Simulation summary

## AgLiO [F-43m]
DFT-LDA results
remark: doubtful: it includes the strain energy of another functional's geometry
total energy with respect to the R3m structure: 156.1 meV atom⁻¹

## MgAl2O4 [Imma]
rigid-ion Morse (force field) results
total energy with respect to the R3m structure: -35.86 meV atom⁻¹

## ilmenite cadmium metastannate
GGA-PBE results
remark: doubtful: it includes the strain energy of another functional's geometry
total energy with respect to the R3m structure: -229.7 meV atom⁻¹

## ordered Cd0.5Zn0.5S [P3m1]
Stillinger-Weber (force field) results
total energy with respect to the R3m structure: 0.00 meV atom⁻¹